{"formula": "clean (100)-oriented TiN surface", "case": "reaction Ru(tmm)(CO)3 → Ru(tmm)(CO)2* + CO* (Ru(tmm)(CO)3 = tricarbonyl(trimethylenemethane)ruthenium) at a full inhibitor layer of butylsilane (bound by SiH3(nBu) → SiC4H11* + ½ H2; 5.6 per nm²), 1.78 nm² cell", "xc": "optB88-vdW//r2SCAN+rVV10", "remark": "not checked against measurements; from a constrained structure, not a true saddle", "ETS − E(separated reactants) [eV]": 5.46, "ΔETS, inhibited minus uninhibited surface, each at its best site [eV]": 6.03}
{"formula": "amorphous MoO3 with 4.1 OH per nm² (a model of molybdenum's native oxide), carrying the product of O-H* + Mo(NMe2)4 → O-Mo(NMe2)3* + HNMe2", "case": "reaction Mo(NMe2)3* + H2 → MoH(NMe2)2* + HNMe2, 1.46 nm² cell", "xc": "HSE06-D3(BJ)//r2SCAN+rVV10", "remark": "not checked against measurements; a spin crossing wasn't calculated; its electronic state is in doubt; one patch of a glass that a learned potential made; the precursor's own reaction is doubtful", "ETS − E(separated reactants) [eV]": 0.72}
{"formula": "dried amorphous SiO2, with strained, exposed Si and 1.4 free OH per nm²", "case": "reaction Ru(tmm)(CO)3 → Ru(tmm)(CO)2* + CO (Ru(tmm)(CO)3 = tricarbonyl(trimethylenemethane)ruthenium) at a full inhibitor layer of (dimethylamino)trimethylsilane (bound by SiMe3(NMe2) → SiC3H9* + C2H6N*; 0.7 per nm²), 1.45 nm² cell", "xc": "r2SCAN+rVV10", "remark": "not checked against measurements; one patch of a glass that a learned potential made; the slab has a lower form", "ETS − E(separated reactants) [eV]": 0.88, "energy barrier with respect to the adsorbed state [eV]": 1.63, "ΔETS, inhibited minus uninhibited surface, each at its best site [eV]": -0.26, "energy change of reaction from isolated reactants to adsorbed products [eV]": 0.64, "E(separated products) − E(separated reactants) [eV]": 0.89}
{"formula": "clean (0001) facet of Ru", "case": "reaction Hf(NMe2)4 → C8H23HfN4* + H* (by C-H scission; Hf(NMe2)4 = tetrakis(dimethylamido)hafnium) at a full inhibitor layer of phenol (bound by phenol → C6H5O* + ½ H2; 2.5 per nm²), 1.57 nm² cell", "xc": "r2SCAN+rVV10", "remark": "not checked against measurements", "ETS − E(separated reactants) [eV]": -0.03, "energy barrier with respect to the adsorbed state [eV]": 0.90, "ΔETS, inhibited minus uninhibited surface, each at its best site [eV]": 3.55, "energy change of reaction from isolated reactants to adsorbed products [eV]": -0.77}
{"formula": "native oxide of Co metal (wurtzite CoO(0001) model, 5.7 bridging OH groups per nm²)", "case": "reaction O-[C3H9Si]* + HfCl4 → O-HfCl3* + [C3H9Si]Cl at a full inhibitor layer of (dimethylamino)trimethylsilane (bound by SiMe3(NMe2) + H* → SiC3H9* + C2H7N; 2.8 per nm²), 1.40 nm² cell", "xc": "r2SCAN+rVV10", "remark": "not checked against measurements", "ETS − E(separated reactants) [eV]": 0.67, "energy barrier with respect to the adsorbed state [eV]": 1.01}
{"formula": "clean (111) facet of Cu", "case": "reaction HfI4 → HfI3* + I* at a full inhibitor layer of butylphosphonic acid (bound by BuPO3H2 → PC4H10O3* + ½ H2; 5.4 per nm²), less one molecule per cell,, 1.48 nm² cell", "xc": "optB88-vdW//r2SCAN+rVV10", "remark": "not checked against measurements; a lower path may exist; from a constrained structure, not a true saddle; the inhibitors move aside, over an unknown barrier; the reference layer relaxed to a lower form; the top may be a constrained point on the way into the layer", "ETS − E(separated reactants) [eV]": 1.87, "ΔETS, inhibited minus uninhibited surface, each at its best site [eV]": 3.83}
{"formula": "bare W(110)", "case": "reaction [C4H9S]* + SiH(NMe2)3 → NMe2* + [C4H9S]SiH(NMe2)2 (SiH(NMe2)3 = tris(dimethylamino)silane) at a full inhibitor layer of butanethiol (bound by BuSH → C4H9S* + ½ H2; 6.1 per nm²), 1.48 nm² cell", "xc": "rev-vdW-DF2//r2SCAN+rVV10", "remark": "not checked against measurements; from a constrained structure, not a true saddle", "ETS − E(separated reactants) [eV]": 9.59, "energy barrier with respect to the adsorbed state [eV]": 10.00}
{"formula": "amorphous Si3N4 with 4.3 NH2 and 4.3 NH per nm²", "case": "reaction Ru(tmm)(CO)3 → Ru(tmm)(CO)2* + CO (Ru(tmm)(CO)3 = tricarbonyl(trimethylenemethane)ruthenium) at a full inhibitor layer of octylphosphonic acid (bound by OctPO3H2 + NH2* → PC8H18O3* + NH3; 4.3 per nm²), less one molecule per cell,, 1.16 nm² cell", "xc": "r2SCAN+rVV10", "remark": "not checked against measurements; a lower path may exist; a structure isn't fully relaxed; energies may be too low, as the slab itself rearranged; from a constrained structure, not a true saddle; its edge-sharing tetrahedra may be unusually reactive; one patch of a glass that a learned potential made; the reference layer relaxed to a lower form; the slab has a lower form", "ETS − E(separated reactants) [eV]": 6.14, "energy barrier with respect to the adsorbed state [eV]": 6.84, "ΔETS, inhibited minus uninhibited surface, each at its best site [eV]": 5.22}
{"formula": "amorphous Al₂O₃ surface with an OH density of 7.2 nm⁻²", "case": "reaction O-H* + SiHCl3 → O-SiHCl2* + HCl, 1.11 nm² cell", "xc": "r2SCAN+rVV10", "remark": "this method missed its lab check on barriers; a lower path may exist; an adduct forms first, over the path's highest saddle; one patch of a glass that a learned potential made; other bonds change too; the slab has a lower form", "transition-state energy (relative to the separated reactants, after an earlier step) [eV]": -0.91}
{"formula": "clean (0001) facet of Co", "case": "reaction Ru(PhEt)(Et-chd) → Ru(PhEt)* + Et-chd* (Ru(PhEt)(Et-chd) = (1-ethyl-1,4-cyclohexadiene)(ethylbenzene)ruthenium), 1.47 nm² cell", "xc": "rev-vdW-DF2//r2SCAN+rVV10", "remark": "r2SCAN+rVV10 missed its lab check on barriers; from a constrained structure, not a true saddle", "ETS − E(separated reactants) [eV]": -0.66}
{"formula": "clean (111) facet of Pt", "case": "reaction Ru(cymene)(chd) → C16H21Ru* + H* (by C-H scission; Ru(cymene)(chd) = (1,3-cyclohexadiene)(p-cymene)ruthenium), 1.07 nm² cell", "xc": "rev-vdW-DF2//r2SCAN+rVV10", "remark": "r2SCAN+rVV10 missed its lab check on barriers; a higher saddle may lie on the way; crowded by its periodic images; its electronic state is in doubt", "ETS − E(separated reactants) [eV]": -1.77}
{"formula": "hydroxylated monoclinic HfO2(-111), with 2.3 terminal OH and 2.3 bridging OH per nm²", "case": "reaction MoO2Cl2 → MoO2Cl* + Cl* at a full inhibitor layer of (dimethylamino)trimethylsilane (bound by SiMe3(NMe2) + H* → SiC3H9* + C2H7N; 3.1 per nm²), 1.31 nm² cell", "xc": "ωB97M-V//r2SCAN+rVV10", "remark": "not checked against measurements; the top may be a constrained point on the way into the layer; the top of the way in, as none of the reaction's own was located", "ETS − E(separated reactants) [eV]": 0.27}